Simulation summary

Within GGA-PBE, Cd3S2Te [No. 156] is found to have a lowest zone-center optical phonon frequency (negative if imaginary) of 23.85 cm^-1.
Within SCAN, ZrTa2C3 [No. 15] (remark: doubtful: it includes the strain energy of another functional's geometry) is found to have a total energy with respect to the Immm-ordered phase of 0.134 meV/atom.